Simulation summary

formula  case  functional  remark  result
amorphous In-Ga-Zn-O (In:Ga:Zn = 2:1:1)  In atom (bonded to 5 O at 2.11 to 2.22 Å), melt-quench model no. 1, without defects  r2SCAN  such values missed their lab check, which had only other elements; a learned potential made the glass  C_Q(¹¹⁵In) 254 MHz; asymmetry parameter η of the electric field gradient tensor 0.34
amorphous InGaZnO4  In atom (bonded to 5 O; to 6 O without the defect; 3.72 Å from the defect) at an O vacancy (charge +2; the missing O was bonded to 3 In and 1 Zn; nearest metals Zn at 1.7 Å, In at 2.2 Å, In at 2.3 Å, Ga at 3.1 Å and Ga at 3.3 Å)  r2SCAN  such values missed their lab check, which had only other elements; a learned potential made the glass; includes a lasting rearrangement of the glass  C_Q(¹¹⁵In) -311 MHz; asymmetry parameter η of the electric field gradient tensor 0.62
amorphous In-Ga-Zn-O (In:Ga:Zn = 1:1:2)  In atom (bonded to 6 O; 3.74 Å from the defect) at an O vacancy holding one H (charge +1; as H on metal; the missing O was bonded to 1 In, 1 Ga and 2 Zn; nearest metals Zn at 2.0 Å, Zn at 2.0 Å, In at 2.2 Å, Ga at 2.5 Å and Zn at 3.4 Å)  HSE06 on r²SCAN geometries  such values missed their lab check, which had only other elements; a learned potential made the glass  C_Q(¹¹⁵In) 208 MHz
amorphous In-Zn-O with In:Zn = 1:3  In atom (bonded to 6 O; 2.92 Å from the defect) at interstitial H (charge -1; as H on metal; nearest metals Zn at 1.6 Å, Zn at 1.9 Å, In at 2.9 Å, Zn at 3.0 Å and Zn at 3.0 Å)  HSE06 on r²SCAN geometries  such values missed their lab check, which had only other elements; a learned potential made the glass; usually not the lowest form at this charge  C_Q(¹¹⁵In) -241 MHz
In₂O₃ in the amorphous state  In atom (bonded to 5 O; 3.99 Å from the defect) at interstitial H (charge +1; as a hydroxyl; nearest metals In at 2.7 Å, In at 2.7 Å, In at 2.7 Å, In at 2.8 Å and In at 2.9 Å)  r2SCAN  such values missed their lab check, which had only other elements; a learned potential made the glass  C_Q(¹¹⁵In) -74 MHz; asymmetry parameter η of the electric field gradient tensor 0.89
amorphous In-Ga-O with In:Ga = 1:1  In atom (bonded to 5 O; to 6 O without the defect; 2.74 Å from the defect) at interstitial H (charge -1; as a hydroxyl; nearest metals Ga at 2.4 Å, In at 2.6 Å, In at 2.7 Å, Ga at 2.8 Å and Ga at 2.9 Å)  LAK on r²SCAN geometries  such values missed their lab check, which had only other elements; a learned potential made the glass; the structure isn't a minimum in HSE06; metals trap two of the electrons, and in HSE06 such forms are almost never as stable as charge +1; includes a lasting rearrangement of the glass  C_Q(¹¹⁵In) -299 MHz
amorphous In-Ga-Zn-O (In:Ga:Zn = 1:3:2)  In atom (bonded to 5 O; 2.63 Å from the defect) at interstitial H (charge -1; as a hydroxyl; nearest metals Zn at 2.6 Å, In at 2.6 Å, In at 2.7 Å, Ga at 3.0 Å and Ga at 3.1 Å)  HSE06 on r²SCAN geometries  such values missed their lab check, which had only other elements; a learned potential made the glass; metals trap two of the electrons, and in HSE06 such forms are almost never as stable as charge +1  C_Q(¹¹⁵In) -468 MHz
amorphous In-Ga-Zn-O (In:Ga:Zn = 5:1:3)  In atom (bonded to 6 O; 3.49 Å from the defect) at interstitial H (charge -1; as H on metal; nearest metals In at 1.9 Å, In at 2.1 Å, Ga at 2.2 Å, Zn at 3.0 Å and Zn at 3.1 Å)  HSE06 on r²SCAN geometries  such values missed their lab check, which had only other elements; a learned potential made the glass; usually not the lowest form at this charge  C_Q(¹¹⁵In) -134 MHz
amorphous In-Ga-Zn-O (In:Ga:Zn = 3:1:1)  In atom (bonded to 5 O; 2.87 Å from the defect) at an O vacancy holding one H (charge +1; as H on metal; the missing O was bonded to 3 In and 1 Ga; nearest metals Ga at 2.0 Å, In at 2.3 Å, In at 2.4 Å, In at 2.5 Å and In at 2.9 Å)  HSE06 on r²SCAN geometries  such values missed their lab check, which had only other elements; a learned potential made the glass  C_Q(¹¹⁵In) 199 MHz
amorphous In-Ga-Zn oxide (In:Ga:Zn = 4:1:1)  In atom (bonded to 6 O; 3.17 Å from the defect) at interstitial H (charge -1; as a hydroxyl; nearest metals Ga at 2.4 Å, In at 2.6 Å, In at 2.7 Å, In at 2.8 Å and In at 3.2 Å)  r2SCAN  such values missed their lab check, which had only other elements; a learned potential made the glass; metals trap two of the electrons, and in HSE06 such forms are almost never as stable as charge +1; includes a lasting rearrangement of the glass  C_Q(¹¹⁵In) -280 MHz; asymmetry parameter η of the electric field gradient tensor 0.31
amorphous In-Zn-O with In:Zn = 1:1  In atom (bonded to 6 O; 3.85 Å from the defect) at interstitial H (charge -1; as a hydroxyl; nearest metals Zn at 2.3 Å, In at 2.5 Å, In at 2.6 Å, In at 2.8 Å and In at 2.8 Å)  HSE06 on r²SCAN geometries  such values missed their lab check, which had only other elements; a learned potential made the glass; metals trap two of the electrons, and in HSE06 such forms are almost never as stable as charge +1; includes a lasting rearrangement of the glass  C_Q(¹¹⁵In) 106 MHz
amorphous In-Ga-Zn oxide (In:Ga:Zn = 2:1:2)  In atom (bonded to 6 O at 2.08 to 2.50 Å), defect-free, quenched sample 3  r²SCAN with semicore states  such values missed their lab check, which had only other elements; a learned potential made the glass  C_Q(¹¹⁵In) 226 MHz
amorphous In-Ga-Zn-O (In:Ga:Zn = 4:2:3)  In atom (bonded to 5 O; 3.73 Å from the defect) at an O vacancy holding one H (charge +1; as H on metal; the missing O was bonded to 1 In, 1 Ga and 2 Zn; nearest metals Zn at 1.9 Å, Zn at 2.0 Å, Ga at 2.9 Å, Ga at 3.0 Å and In at 3.7 Å)  LAK on r²SCAN geometries  such values missed their lab check, which had only other elements; a learned potential made the glass; includes a lasting rearrangement of the glass  C_Q(¹¹⁵In) 184 MHz
amorphous In-Ga-Zn-O (In:Ga:Zn = 3:2:1)  In atom (bonded to 5 O; to 6 O without the defect; 3.00 Å from the defect) at interstitial H (charge -1; as a hydroxyl; nearest metals Ga at 2.4 Å, Zn at 2.6 Å, In at 2.7 Å, Ga at 2.8 Å and In at 2.9 Å)  LAK on r²SCAN geometries  such values missed their lab check, which had only other elements; a learned potential made the glass; it may ionize in a larger cell; metals trap two of the electrons, and in HSE06 such forms are almost never as stable as charge +1  C_Q(¹¹⁵In) -170 MHz
amorphous In-Ga-Zn oxide (In:Ga:Zn = 10:1:1)  In atom (neighbours O at 2.13, 2.19, 2.20, 2.23 and 2.26 Å; H at 1.92 Å; nearest metal In at 3.22 Å; 1.92 Å from the defect) at an O vacancy holding one H (charge +1; as H on metal; the missing O was bonded to 2 In, 1 Ga and 1 Zn; nearest metals In at 2.1 Å, Zn at 2.2 Å, In at 2.2 Å, Ga at 2.4 Å and In at 3.6 Å)  LAK on r²SCAN geometries  such values missed their lab check, which had only other elements; a learned potential made the glass  C_Q(¹¹⁵In) 125 MHz; asymmetry parameter η of the electric field gradient tensor 0.67
amorphous In-Ga oxide (In:Ga = 2:1)  In atom (bonded to 6 O at 2.06 to 2.37 Å), defect-free, quenched sample 1  r2SCAN  such values missed their lab check, which had only other elements; a learned potential made the glass  C_Q(¹¹⁵In) -242 MHz; asymmetry parameter η of the electric field gradient tensor 0.76
amorphous In-Ga-Zn-O (In:Ga:Zn = 2:2:1)  In atom (bonded to 5 O; 2.91 Å from the defect) at interstitial H (charge -1; as a hydroxyl; nearest metals In at 2.6 Å, Ga at 2.7 Å, In at 2.8 Å, In at 2.9 Å and In at 2.9 Å)  r2SCAN  such values missed their lab check, which had only other elements; a learned potential made the glass; the structure isn't a minimum in HSE06; metals trap two of the electrons, and in HSE06 such forms are almost never as stable as charge +1; includes a lasting rearrangement of the glass; the sign means little, as η is near 1  C_Q(¹¹⁵In) 198 MHz; asymmetry parameter η of the electric field gradient tensor 0.94
amorphous In-Ga-Zn oxide (In:Ga:Zn = 3:1:2)  In atom (bonded to 6 O; 3.46 Å from the defect) at an O vacancy holding one H (charge -1; as H on metal; the missing O was bonded to 3 In and 1 Zn; nearest metals Zn at 1.7 Å, In at 2.1 Å, In at 2.4 Å, In at 2.5 Å and In at 3.5 Å)  LAK on r²SCAN geometries  such values missed their lab check, which had only other elements; a learned potential made the glass; it may ionize in a larger cell; metals trap two of the electrons, and in HSE06 such forms are almost never as stable as charge +1  C_Q(¹¹⁵In) 244 MHz
amorphous In-Ga-Zn-O (In:Ga:Zn = 5:1:6)  In atom (bonded to 4 O; 3.88 Å from the defect) at an O vacancy holding one H (charge +1; as H on metal; the missing O was bonded to 1 In, 1 Ga and 1 Zn; nearest metals Ga at 1.8 Å, Zn at 2.0 Å, In at 2.5 Å, Zn at 3.3 Å and In at 3.8 Å)  HSE06 on r²SCAN geometries  such values missed their lab check, which had only other elements; a learned potential made the glass  C_Q(¹¹⁵In) 290 MHz
amorphous In-Zn-O with In:Zn = 2:1  In atom (bonded to 5 O; to 6 O without the defect; 2.63 Å from the defect) at an O vacancy (charge +2; the missing O was bonded to 3 In; nearest metals In at 2.1 Å, In at 2.6 Å, In at 3.4 Å, In at 3.5 Å and In at 3.5 Å)  HSE06 on r²SCAN geometries  such values missed their lab check, which had only other elements; a learned potential made the glass  C_Q(¹¹⁵In) 207 MHz
amorphous In-Ga-Zn-O (In:Ga:Zn = 2:3:1)  In atom (with a share of the trapped electrons; neighbours O at 2.19, 2.21, 2.35 and 2.39 Å; nearest metal Ga at 2.83 Å; 3.14 Å from the defect) at interstitial H (charge -1; as a hydroxyl; nearest metals Ga at 2.5 Å, Ga at 2.6 Å, Ga at 2.6 Å, In at 2.9 Å and In at 2.9 Å)  r2SCAN  such values missed their lab check, which had only other elements; a learned potential made the glass; it may ionize in a larger cell; metals trap two of the electrons, and in HSE06 such forms are almost never as stable as charge +1; the sign means little, as η is near 1  C_Q(¹¹⁵In) 283 MHz; asymmetry parameter η of the electric field gradient tensor 0.96
amorphous In-Ga-Zn oxide (In:Ga:Zn = 1:2:1)  In atom (bonded to 5 O; 3.07 Å from the defect) at interstitial H (charge +1; as a hydroxyl; nearest metals Ga at 2.4 Å, Ga at 2.4 Å, Zn at 2.4 Å, Ga at 2.7 Å and Zn at 2.9 Å)  LAK on r²SCAN geometries  such values missed their lab check, which had only other elements; a learned potential made the glass  C_Q(¹¹⁵In) -245 MHz
amorphous In-Ga-O with In:Ga = 3:1  In atom (bonded to 5 O; 3.68 Å from the defect) at an O vacancy (charge +2; the missing O was bonded to 3 In; nearest metals In at 2.2 Å, In at 2.3 Å, In at 2.3 Å, In at 3.6 Å and In at 3.6 Å)  HSE06 on r²SCAN geometries  such values missed their lab check, which had only other elements; a learned potential made the glass  C_Q(¹¹⁵In) -259 MHz
amorphous In-Zn-O with In:Zn = 5:1  In atom (bonded to 5 O; 3.58 Å from the defect) at an O vacancy holding one H (charge +1; as H on metal; the missing O was bonded to 1 In and 2 Zn; nearest metals In at 1.8 Å, Zn at 2.1 Å, Zn at 2.7 Å, In at 3.6 Å and In at 3.6 Å)  LAK on r²SCAN geometries  such values missed their lab check, which had only other elements; a learned potential made the glass  C_Q(¹¹⁵In) -64 MHz